Computed values

NiAl in P-3m1, Ga substituting for Al (next to 9 Al and 3 Ni), 1 in 27
functional: DFT (PBEsol)
lattice parameter along the a axis: 2.676 Å
lattice parameter c: 12.35 Å
doped-site bond distance d_avg, averaged over the 12 nearest neighbours: 2.662 Å
ΔV/V (per-atom volumes): 0.145 %

Mn2TiCrTe6 in R3
functional: DFT (PBEsol)
lattice parameter along the a axis: 6.756 Å
lattice parameter c: 17.62 Å

Al2AsSb in C2/m, selenium replacing antimony, substitution level 1/18
functional: DFT (PBEsol)
lattice parameter along the a axis: 6.571 Å
cell length b: 3.801 Å
lattice parameter c: 6.888 Å
doped-site bond distance d_avg, averaged over the 6 nearest neighbours: 2.737 Å
ΔV/V (per-atom volumes): -0.503 %

MgRh2NiC in P4/mmm, Ru substituting for Rh, 1 in 12
functional: r2SCAN meta-GGA
lattice parameter along the a axis: 4.044 Å
lattice parameter c: 3.764 Å
doped-site bond distance d_avg, averaged over the 2 nearest neighbours: 2.005 Å
ΔV/V (per-atom volumes): 0.023 %

TiCr2 in Fd-3m, ruthenium replacing chromium, substitution level 1/16
functional: r2SCAN meta-GGA
lattice parameter along the a axis: 6.830 Å
doped-site bond distance d_avg, averaged over the 6 nearest neighbours: 2.471 Å
ΔV/V (per-atom volumes): 0.967 %

Zr6RhSb2 in P31m, lead replacing antimony, substitution level 1/6
functional: r2SCAN meta-GGA
lattice parameter along the a axis: 7.890 Å
lattice parameter c: 3.653 Å
doped-site bond distance d_avg, averaged over the 9 nearest neighbours: 3.046 Å
ΔV/V (per-atom volumes): 0.489 %

Hf4NbS10 in C2/m, P substituting for S (site 3 of 5), 1 in 30
functional: r2SCAN+D3(BJ)
lattice parameter along the a axis: 13.31 Å
cell length b: 3.587 Å
lattice parameter c: 13.75 Å
doped-site bond distance d_avg, averaged over the 3 nearest neighbours: 2.506 Å
ΔV/V (per-atom volumes): 0.748 %

Nb4MoGe3 in C2/c
functional: r2SCAN meta-GGA
lattice parameter along the a axis: 11.33 Å
cell length b: 10.12 Å
lattice parameter c: 5.097 Å

K2UO4 (potassium uranate) in I4/mmm
functional: HSE06 hybrid DFT
lattice parameter along the a axis: 4.345 Å
lattice parameter c: 13.17 Å
theoretical density: 5.079 g cm⁻³
average nearest-neighbor distance ⟨dNN⟩: 2.209 Å
closest atom–atom distance: 1.895 Å
experimental value: a = 4.34, c = 13.1 Å (K2NiF4 type)

NdBi2O4I in P4/mmm, cerium replacing neodymium, substitution level 1/4
functional: DFT (PBEsol)
lattice parameter along the a axis: 3.956 Å
lattice parameter c: 9.457 Å
doped-site bond distance d_avg, averaged over the 8 nearest neighbours: 2.414 Å
ΔV/V (per-atom volumes): -0.026 %

La3Ir7Rh2 in C2/m, cobalt replacing rhodium, substitution level 1/6
functional: r2SCAN meta-GGA
lattice parameter along the a axis: 9.278 Å
cell length b: 5.367 Å
lattice parameter c: 9.351 Å
doped-site bond distance d_avg, averaged over the 6 nearest neighbours: 2.619 Å
ΔV/V (per-atom volumes): -0.353 %

SiC2N4 in Pn-3m, tungsten replacing silicon, substitution level 1/8
functional: DFT (PBEsol)
lattice parameter along the a axis: 6.731 Å
doped-site bond distance d_avg, averaged over the 4 nearest neighbours: 1.900 Å
ΔV/V (per-atom volumes): 2.819 %

GeSi2O6 in C2/c
functional: r2SCAN meta-GGA
lattice parameter along the a axis: 10.50 Å
cell length b: 11.03 Å
lattice parameter c: 5.120 Å
theoretical density: 2.865 g cm⁻³
average nearest-neighbor distance ⟨dNN⟩: 1.628 Å
β (conventional cell): 118.5 deg

Cu3Au-type Pt3Sn, gold replacing platinum, 16.7% Au substitution
functional: r2SCAN meta-GGA
lattice parameter along the a axis: 4.052 Å
doped-site bond distance d_avg, averaged over the 12 nearest neighbours: 2.866 Å
ΔV/V (per-atom volumes): 1.991 %

Y3WO7 in C222_1, nitrogen replacing oxygen (site 2 of 5), substitution level 1/28
functional: r2SCAN meta-GGA
lattice parameter along the a axis: 7.492 Å
cell length b: 10.42 Å
lattice parameter c: 7.436 Å
doped-site bond distance d_avg, averaged over the 2 nearest neighbours: 1.863 Å
ΔV/V (per-atom volumes): -0.407 %

TaIr2 in Pnma, Nb substituting for Ta, 1 in 8
functional: r2SCAN meta-GGA
lattice parameter along the a axis: 5.558 Å
cell length b: 3.947 Å
lattice parameter c: 8.363 Å
doped-site bond distance d_avg, averaged over the 12 nearest neighbours: 2.805 Å
ΔV/V (per-atom volumes): 0.013 %